First-principles data

VHf2 [P-3m1] was studied in PBE, where its volume equals 19.7 Å³/atom.